Simulation summary

## gas-phase bond fission of SnH(SiH3) yielding Sn(SiH3) + H
CCSD(T)//ωB97X-D3(BJ) results
remark: not checked against measurements
0 K bond dissociation energy: 2.56 eV

## O at the Σ5 (210)[001] symmetric tilt grain boundary in fcc Ir, interstitial, 6.05 solute atoms per nm²
LAK + Landauer transport results
remark: the same calculation in r2SCAN missed its lab check on pure metals' clean boundaries; the solute changed the boundary's structure
solute contribution to the specific grain boundary resistance: 0.233 fΩ m²
specific resistance: 0.720 fΩ m²
electron reflection coefficient R (mean): 59.3 %
ballistic Landauer conductance per unit area: 0.8230 ×10¹⁵ S/m²

## amorphous oxide with a metal composition of In:Ga:Zn = 3:1:1, O atom (bonded to 1 In, 1 Ga and 2 Zn; 2.92 Å from the defect) at an O vacancy holding one H (charge +1; as H on metal; the missing O was bonded to 2 In and 1 Zn; nearest metals In at 1.8 Å, Zn at 1.9 Å, In at 2.1 Å, In at 3.3 Å and Zn at 3.4 Å)
LAK on r2SCAN geometries results
remark: such values missed their lab check; a learned potential made the glass; includes a lasting rearrangement of the glass
¹⁷O NMR quadrupolar coupling parameter C_Q: -3.24 MHz

## interstitial In in a-SiOₓ with stoichiometry parameter x = 1.5, Fermi level at mid-gap
PBEsol on r2SCAN geometries results
remark: not checked against measurements; the glass is a bond-switching model
thermodynamically stable charge state: 1 e

## wurtzite-type Al0.75Sc0.25N(0001) capacitor with N-terminated ZrN(111) electrodes at zero bias, 8 cation planes thick, ordered alloy with zigzag chains of the rarer cation, rock-salt ZrN strained to fit the film, single domain
r2SCAN+rVV10 results
remark: not checked against measurements; an electrode reconstructed; an interface reacted
out-of-plane zero-field polarization of the structure at the film center, relative to the layered hexagonal phase: 113.3 μC cm⁻²
D (mid-film): 111.8 μC cm⁻²
εzz at the film center (relative to bulk at the same in-plane lattice): -0.3 %

## beta-Ga2O3 [C2/m], substitutional zirconium on the gallium site, octahedral Ga site, charge +1, no free-carrier scattering, 1e20 defects/cm³
HSE06 (partly with r2SCAN force constants) + T-matrix and Boltzmann transport results
remark: the same calculation in r2SCAN missed its lab check on dopants that give free carriers; the defect's scattering is probably a little low; the longest shear waves are probably too slow
mean phonon relaxation rate due to defect scattering at 1 THz: 0.12 ns⁻¹

## gas-phase ligand exchange Sn(N(CH3)2)4 + AlH3 → SnH(N(CH3)2)3 + AlH2(N(CH3)2)
PBE0-D3(BJ)//ωB97X-D3(BJ) results
remark: not checked against measurements
H(products) − H(reactants) at 298 K: -97.9 kJ/mol

## amorphous ternary oxide containing indium and zinc in a mole ratio of 1 to 3, Zn atom (bonded to 4 O; 2.74 Å from the defect) at an O vacancy holding one H (charge +1; as H on metal; the missing O was bonded to 2 In and 2 Zn; nearest metals In at 2.1 Å, Zn at 2.2 Å, In at 2.5 Å, Zn at 2.7 Å and Zn at 2.7 Å)
LAK on r2SCAN geometries results
remark: such values missed their lab check; a learned potential made the glass
⁶⁷Zn quadrupolar coupling constant C_Q: 35.1 MHz

## surface reaction N2(ad) → 2 N(ad) on Ru(0001) with coadsorbed NH (9.8 nm⁻²), 1.02 nm² cell
RPBE//rev-vdW-DF2 results
remark: not checked against measurements; the layer rearranges into a higher form than its reference, and a lower one may exist
reaction energy for separately adsorbed reactants and products: 0.88 eV

## α-AlF3(01-12) with one added AlF3 unit, reaction Al(HCOO)3* → Al(HCOO)3(g) at the added Al atom (originally bonded to 5 F), 1.92 nm² cell
rev-vdW-DF2//r2SCAN+rVV10 results
remark: not checked against measurements; a state may be metastable
etch product desorption energy: 3.48 eV

## two-atom system of uncharged Ca and Mn in free space, lowest electronic state found, relative to the separate atoms
scalar-relativistic Hartree-Fock results
remark: not checked against measurements
V(r = 1.8 Å): 7.760 eV
V(r = 2 Å): 5.211 eV
V(r = 2.2 Å): 3.484 eV
V(r = 2.4 Å): 2.307 eV
V(r = 2.6 Å): 1.483 eV
V(r = 2.8 Å): 0.964 eV

## Si-site Ti at the (011) twin boundary in the C54 phase of TiSi2, one antisite atom per 1.13 nm², with a the shortest axis and c the longest
PBEsol results
remark: not checked against measurements
ΔE_seg for the lowest-energy segregation site, bulk TiSi2 substitutional reference (negative = attractive): -0.12 eV